compound	case	method	remark	result
amorphous InGaZnO4 of low density (4.75 g/cm³)	O atom (bonded to 2 Ga and 1 Zn at 1.85 to 2.04 Å), defect-free, quenched sample 1	r2SCAN with semicore states	such values missed their lab check; a learned potential made the glass	quadrupole coupling C_Q of ¹⁷O 4.28 MHz
a-SiO2 surface covered with fluorine at 4.1 atoms/nm²	reaction Ru(tmm)(CO)3 → Ru(tmm)(CO)2* + CO (Ru(tmm)(CO)3 = tricarbonyl(trimethylenemethane)ruthenium), surface cell area 1.45 nm², p = 10 Pa	transition-state theory on optB88-vdW//r2SCAN+rVV10	r2SCAN+rVV10 missed its lab check on sticking probabilities; a lower path may exist; one patch of a glass that a learned potential made; the slab has a lower form	log10 of the net rate per site in s⁻¹, ignoring competing reactions (150 °C) -15.0; log10 of the net rate per site in s⁻¹, ignoring competing reactions (250 °C) -12.1; log10 of the net rate per site in s⁻¹, ignoring competing reactions (350 °C) -10.0; log10 of the net rate per site in s⁻¹, ignoring competing reactions (450 °C) -8.6